Computed values

Crystal & Symmetry & Method & Bulk over shear modulus & Longitudinal sound speed [km/s] & Transverse sound speed [km/s] & Mean sound speed [km/s] & Debye temperature [K] & Minimum lattice thermal conductivity [W/(m K)] \\
\hline
trigonal BiGaO$_{6}$Se & P$\bar{3}$1c & r²SCAN & 2.13 & 6.10 & 3.28 & 3.66 & 476 & 1.3 \\